First-principles data

## bare Ru(0001), band of the Ru-C stretch of C bonded to O and Ru (one mode per cell) at the reacting site after the step Ni(CO)4 → Ni(CO)3* + CO*, 1.0 nm² cell
r2SCAN+rVV10 results
remark: not checked against measurements; the product may have lower forms
infrared intensity I_⊥ (per cell, field perpendicular to the surface plane): 2.7 km/mol

## uncovered (111) face of rhodium, band of the umbrella of CH3 bonded to O (one mode per cell) at the reacting site before the step OMe* + H* → MeOH (earlier: MeOH dissociates at a bond to H), slab model with a cell area of 1.0 nm²
r2SCAN+rVV10 results
remark: not checked against measurements
infrared intensity I_⊥ (per cell, field perpendicular to the surface plane): 0.1 km/mol

## a-SiO2 (4.1 OH/nm²), band of the O-C stretch of CH3 bonded to O (the 2nd highest in wavenumber of 3 such; one mode per cell) at the reacting site before the step O-H* + O-Hf(OMe)3* → (O)2Hf(OMe)2* + MeOH (earlier: Hf(OMe)4 monomer binds at O-H and loses OMe as MeOH), slab model with a cell area of 1.5 nm²
rev-vdW-DF2 results
remark: not checked against measurements; one small patch, and a learned potential made the glass
infrared intensity I_⊥ (per cell, field perpendicular to the surface plane): 35 km/mol

## amorphous InGaZnO4 with 6.9 OH per nm², band of the scissor of SiH2 bonded to two O (one mode per cell) at the reacting site after the step O-H* + O-SiH3* → (O)2SiH2* + H2 (earlier: SiH3(NiPr2) binds at O-H and loses NiPr2 as HNiPr2), 1.2 nm² cell
rev-vdW-DF2 results
remark: not checked against measurements; one small patch, and a learned potential made the glass; the product may have lower forms
infrared intensity I_⊥ (per cell, field perpendicular to the surface plane): 44 km/mol

## pristine Ge(001)(2×1), band of the umbrella of SiH3 bonded to Si (one mode per cell) at the reacting site after the step Si2H6(g) → Si2H5* + H* (at neighbouring atoms of two dimers in one row (bare Ge and bare Ge)), slab model with a cell area of 2.6 nm²
r2SCAN+rVV10 results
remark: not checked against measurements; the product may have lower forms
infrared intensity I_⊥ (per cell, field perpendicular to the surface plane): 0.7 km/mol

## β-Si3N4(0001) surface terminated with 6.0 NH2 and 6.0 NH per nm², band of the twist of NH2 bonded to two Si (mixed with the Mo-N stretch of N bonded to Mo and Si; one mode per cell) at the reacting site after the step N-H* + MoF6 → N-MoF5* + HF, slab model with a cell area of 1.5 nm²
PBEsol results
remark: not checked against measurements; other bonds also changed, which the equation doesn't show; the product may have lower forms
infrared intensity I_⊥ (per cell, field perpendicular to the surface plane): 22 km/mol

## (2×1) Si(001) with H termination everywhere else, band of the twist of GeH2 bonded to two Ge (one mode per cell) at the reacting site after the step Ge2H6(g) → Ge2H5* + H* (at the two atoms of one dimer (bare Ge and bare Ge)), slab model with a cell area of 2.4 nm²
rev-vdW-DF2 results
remark: not checked against measurements; the product may have lower forms
infrared intensity I_⊥ (per cell, field perpendicular to the surface plane): 8.9 km/mol

## hydroxylated (0001) surface of hexagonal La2O3 with 10.0 OH groups per square nanometer, band of the bend of OH bonded to two La (mixed with the bend of OH bonded to three La; one mode per cell) at the reacting site after the step O-H* + HfCl4 → O-HfCl3* + HCl, slab model with a cell area of 1.2 nm²
rev-vdW-DF2 results
remark: not checked against measurements; one of several forms of this termination; the product may have lower forms; less sure, as it couples to atoms that were held
infrared intensity I_⊥ (per cell, field perpendicular to the surface plane): 1.4 km/mol

## a-HfO2 (6.7 OH/nm²), band of the O-H stretch of weakly hydrogen-bonded OH bonded to two Hf (the lower in wavenumber of 2 such; one mode per cell) at the reacting site after the step O-H* + HfCl4 → O-HfCl3* + HCl, slab model with a cell area of 1.2 nm²
PBEsol results
remark: not checked against measurements; one small patch, and a learned potential made the glass; the product may have lower forms; rough, from few k-points
I_IR per cell (in-plane, x + y): 550 km/mol